At the PBEsol level, the (001) NTi surface (6.4 Å thin film) shows a work function of 3.04 eV. As measured, NTi (Fm-3m) has a work function of 3.74 eV.
According to MS2, a (111)-cut slab of H₂Ti (around 10 angstroms thick, outermost hydrogen swapped out for bromine) has a work function of 3.37 eV.